First-principles data

| Formula | Symmetry | Method | Remark | HSE06 mean altermagnetic band splitting [eV] |
|---|---|---|---|---|
| Cs3Mn3InAsF9 | No. 21 | hybrid DFT (HSE06) | - | 0.139 |
| BiRuO4 | No. 60 | a test of r2SCAN's magnetic order (no splitting calculated) | not an altermagnet | 0.000 |
| Nd2CuRuO6 | No. 14 | a test of r2SCAN's magnetic order (no splitting calculated) | - | 0.000 |
| CuBeO2 | No. 115 | a study of an altermagnet's splitting in HSE06 (with r2SCAN+U's k-mesh correction) | from a coarse k-mesh | 0.387 |
| MnZrO3 | No. 161 | hybrid DFT (HSE06) | - | 0.012 |
| MnSnO4 | No. 109 | a test of r2SCAN+U's magnetic order (no splitting calculated) | - | 0.000 |
| Y11Ta5O28 | C2/m | a test of r2SCAN's magnetic order (no splitting calculated) | not an altermagnet | 0.000 |
| Mn2TiSe4 | Cmmm | a test of r2SCAN's magnetic order (no splitting calculated) | not an altermagnet, but too close in energy to one to be ranked | 0.000 |
| GaV2O4 | I41/amd | hybrid DFT (HSE06) | - | 0.191 |
| V3O4 | I41md | a study of an altermagnet's splitting in HSE06 (with r2SCAN+U's k-mesh correction) | from a coarse k-mesh | 0.083 |
| CeAgSe2 | No. 109 | a test of r2SCAN's magnetic order (no splitting calculated) | not an altermagnet, but too close in energy to one to be ranked | 0.000 |
| Ni6FeO7 | No. 148 | a test of r2SCAN+U's magnetic order (no splitting calculated) | not an altermagnet | 0.000 |
| FeVO4 | No. 9 | hybrid DFT (HSE06) | - | 0.113 |
| FeO | No. 131 | hybrid DFT (HSE06) | - | 0.898 |
| BaV10O17 | No. 15 | a test of r2SCAN+U's magnetic order (no splitting calculated) | not an altermagnet | 0.000 |
| Cu2O(SO4) | No. 141 | a study of an altermagnet's splitting in HSE06 (with r2SCAN+U's k-mesh correction) | from a coarse k-mesh | 0.091 |
| Ca2MnNbO6 | P1 | a test of r2SCAN's magnetic order (no splitting calculated) | not an altermagnet | 0.000 |
| MnWO4 | No. 109 | a test of r2SCAN+U's magnetic order (no splitting calculated) | not an altermagnet | 0.000 |
| GaTcO4 | No. 109 | a test of r2SCAN's magnetic order (no splitting calculated) | not an altermagnet | 0.000 |
| CaNb3O6 | No. 71 | a test of r2SCAN's magnetic order (no splitting calculated) | not an altermagnet | 0.000 |
| YCrSbO6 | No. 9 | a test of r2SCAN+U's magnetic order (no splitting calculated) | not an altermagnet | 0.000 |
| RuTaO4 | I41md | a test of r2SCAN's magnetic order (no splitting calculated) | not an altermagnet | 0.000 |
| rutile MnF2 | P42/mnm | a study of an altermagnet's splitting in HSE06 (with r2SCAN+U's k-mesh correction) | from a coarse k-mesh | 0.058 |
| TaVO4 | No. 109 | a test of r2SCAN+U's magnetic order (no splitting calculated) | not an altermagnet | 0.000 |
| ZnMnF4 | No. 109 | a study of an altermagnet's splitting in HSE06 (with r2SCAN+U's k-mesh correction) | from a coarse k-mesh | 0.064 |
| Co2Ti3V(PO4)6 | R3 | a test of r2SCAN+U's magnetic order (no splitting calculated) | not an altermagnet | 0.000 |
| MnFeF6 | No. 15 | hybrid DFT (HSE06) | - | 0.129 |
| Sr2V2O5 | No. 62 | hybrid DFT (HSE06) | - | 0.001 |
| NiMn2O6 | No. 136 | a test of r2SCAN+U's magnetic order (no splitting calculated) | not an altermagnet | 0.000 |
| CsCoO2 | No. 43 | hybrid DFT (HSE06) | - | 0.044 |
| Fe2VO5 | No. 15 | hybrid DFT (HSE06) | - | 0.245 |
| MnRuO4 | I41md | hybrid DFT (HSE06) | - | 0.135 |